## gas-phase dissociative ionization e⁻ + SiH3(SiMe3) → SiH2(SiMe3)⁺ + H + 2 e⁻
PBE0-D3(BJ)//ωB97X-D3(BJ) results
remark: not checked against measurements
thermochemical threshold energy at 0 K: 10.69 eV

## a-In-Ga-O (cation ratio In:Ga = 1:2), Ga atom (bonded to 4 O at 1.82 to 1.90 Å) (the higher in coupling of 2 such), defect-free, quenched sample 2
r2SCAN with semicore states results
remark: such values missed their lab check; a learned potential made the glass
quadrupole coupling C_Q of ⁷¹Ga: -14.3 MHz

## 1.5×10²¹ cm⁻³ Sb-doped Si$_{3}$Ge (P-4m2 host, Si-site dopant fraction 4.17%), ordered alloy, periodic array of neutral dopants, site beside 2 Si and 2 Ge, at the undoped r2SCAN lattice, site symmetry mm2, no spin-orbit coupling
TASK on r2SCAN geometries results
remark: not checked against measurements; another form is close in energy, and other methods may prefer it; the sampled k-points may miss some valleys
Fermi level above the conduction band edge: 0.595 eV

## bare Cu(111), O atom (bonded to Ru, and to 3 Cu of the surface; one of 3 alike) of intact adsorbed RuO4, coverage 1.14 per nm²
r2SCAN+rVV10 results
bond length O-Ru: 1.91 Å
shortest bond length O-Cu (to the surface): 1.98 Å
longest bond length O-Cu (to the surface): 2.21 Å
height above the adsorbate-free surface's top heavy atom: 1.4 Å

## gas-phase reaction AuCl → Au + Cl
a collision-limit estimate on ωB97M(2)//PBE0-D3(BJ) results
remark: not checked against measurements
log10 of an upper bound on the high-pressure rate constant in s⁻¹ (200 °C): -16.9
log10 of an upper bound on the high-pressure rate constant in s⁻¹ (300 °C): -11.3
log10 of an upper bound on the high-pressure rate constant in s⁻¹ (400 °C): -7.5

## additional Ru atom in organosilicate glass (SiCOH) with a 25% fraction of CH$_{2}$ bridging groups, Fermi level at mid-gap
r²SCAN results
remark: not checked against measurements; the glass is a bond-switching model
most stable charge state: 0.00 e

## reaction Ti(CH3CH(CH2)CH3)I3* → Ti(CH3C(CH2)CH3)I3* + H* on Al-terminated γ-TiAl(110)
harmonic transition-state theory on r2SCAN+rVV10//rev-vdW-DF2 results
remark: the same calculation in rev-vdW-DF2 missed its lab check on barriers; the slab's lower magnetic state isn't used; further bonds break past the saddle
log10 of the forward rate constant in s⁻¹ (200 °C): 2.7
log10 of the forward rate constant in s⁻¹ (300 °C): 4.5
log10 of the forward rate constant in s⁻¹ (400 °C): 5.9
log10 of the backward rate constant in s⁻¹ (300 °C, per site at unit coverages): 5.3

## gaseous Nb(NMe2)⁺, quartet, cation of: (dimethylamido)niobium
ωB97M-V//ωB97X-D3(BJ) results
remark: the doublet is spin-contaminated, so the true gap may differ much
electronic energy of the doublet relative to the quartet: 0.55 eV